First-principles data

Sr3B2N4 (space group Pm-3m), free holes
functional: r2SCAN with spin–orbit coupling
Seebeck coefficient at 900 K (doping 1e+18 per cm³): 719 μV/K
Seebeck coefficient at 900 K (doping 1e+19 per cm³): 521 μV/K
Seebeck coefficient at 900 K (doping 1e+20 per cm³): 324 μV/K
Seebeck coefficient at 900 K (doping 1e+21 per cm³): 141 μV/K

BaAu2F12 (space group P-4m2), free holes
functional: HSE06 with spin–orbit coupling
Seebeck coefficient at 900 K (doping 1e+18 per cm³): 815 μV/K
Seebeck coefficient at 900 K (doping 1e+19 per cm³): 616 μV/K
Seebeck coefficient at 900 K (doping 1e+20 per cm³): 418 μV/K
Seebeck coefficient at 900 K (doping 1e+21 per cm³): 219 μV/K

magnesium fluorotitanate (space group R-3), free holes
functional: r2SCAN with spin–orbit coupling
remark: The holes are so heavy that they may hop rather than move in bands, which the calculation assumes
Seebeck coefficient at 900 K (doping 1e+18 per cm³): 928 μV/K
Seebeck coefficient at 900 K (doping 1e+19 per cm³): 730 μV/K
Seebeck coefficient at 900 K (doping 1e+20 per cm³): 531 μV/K
Seebeck coefficient at 900 K (doping 1e+21 per cm³): 333 μV/K

Mg2Zn3SeS4 (space group I-4m2), electron transport
functional: HSE06 with spin–orbit coupling
Seebeck coefficient at 900 K (doping 1e+18 per cm³): -443 μV/K
Seebeck coefficient at 900 K (doping 1e+19 per cm³): -250 μV/K
Seebeck coefficient at 900 K (doping 1e+20 per cm³): -93 μV/K

shortite Na2Ca2(CO3)3, electron transport
functional: HSE06 with spin–orbit coupling
Seebeck coefficient at 900 K (doping 1e+18 per cm³): -596 μV/K
Seebeck coefficient at 900 K (doping 1e+19 per cm³): -399 μV/K
Seebeck coefficient at 900 K (doping 1e+20 per cm³): -209 μV/K
Seebeck coefficient at 900 K (doping 1e+21 per cm³): -62 μV/K

PrNbO4 (space group C2/c), holes
functional: HSE06
Seebeck coefficient at 900 K (doping 1e+18 per cm³): 818 μV/K
Seebeck coefficient at 900 K (doping 1e+19 per cm³): 619 μV/K
Seebeck coefficient at 900 K (doping 1e+20 per cm³): 422 μV/K
Seebeck coefficient at 900 K (doping 1e+21 per cm³): 230 μV/K

zirconium orthogermanate (space group I41/a), free holes
functional: HSE06 with spin–orbit coupling
Seebeck coefficient at 900 K (doping 1e+18 per cm³): 876 μV/K
Seebeck coefficient at 900 K (doping 1e+19 per cm³): 677 μV/K
Seebeck coefficient at 900 K (doping 1e+20 per cm³): 479 μV/K
Seebeck coefficient at 900 K (doping 1e+21 per cm³): 282 μV/K

In3GeO6 (space group Cmc21), electrons
functional: HSE06 with spin–orbit coupling
Seebeck coefficient at 900 K (doping 1e+18 per cm³): -3 μV/K
Seebeck coefficient at 900 K (doping 1e+19 per cm³): -3 μV/K
Seebeck coefficient at 900 K (doping 1e+20 per cm³): -3 μV/K
Seebeck coefficient at 900 K (doping 1e+21 per cm³): 1 μV/K

AgAuGa2Te4 (space group I-4), electron transport
functional: HSE06 with spin–orbit coupling
Seebeck coefficient at 900 K (doping 1e+18 per cm³): -289 μV/K
Seebeck coefficient at 900 K (doping 1e+19 per cm³): -145 μV/K

CaIr2B2 (space group Fddd), electron transport
functional: r2SCAN with spin–orbit coupling
remark: The undoped crystal's own electrons and holes change the coefficient by 10 μV/K or more up to 10²¹ per cm³ at 300 K, up to 10²¹ at 600 K and up to 10²¹ at 900 K, and the second set's often at heavier doping and lower temperature too. Those values, of which some even have their sign reversed, hang on the overlap, and on giving electrons and holes the same relaxation time. r2SCAN can close a real gap. HSE06 gives these bands no gap
Seebeck coefficient at 900 K (doping 1e+18 per cm³): 30 μV/K
Seebeck coefficient at 900 K (doping 1e+19 per cm³): 30 μV/K
Seebeck coefficient at 900 K (doping 1e+20 per cm³): 29 μV/K
Seebeck coefficient at 900 K (doping 1e+21 per cm³): 15 μV/K

NaGaGe2O6 (space group C2/c), free holes
functional: HSE06 with spin–orbit coupling
Seebeck coefficient at 900 K (doping 1e+18 per cm³): 834 μV/K
Seebeck coefficient at 900 K (doping 1e+19 per cm³): 636 μV/K
Seebeck coefficient at 900 K (doping 1e+20 per cm³): 438 μV/K
Seebeck coefficient at 900 K (doping 1e+21 per cm³): 242 μV/K

Bi6Ti3TeO18 (space group P1), holes
functional: HSE06 with spin–orbit coupling
Seebeck coefficient at 900 K (doping 1e+18 per cm³): 805 μV/K
Seebeck coefficient at 900 K (doping 1e+19 per cm³): 606 μV/K
Seebeck coefficient at 900 K (doping 1e+20 per cm³): 408 μV/K
Seebeck coefficient at 900 K (doping 1e+21 per cm³): 209 μV/K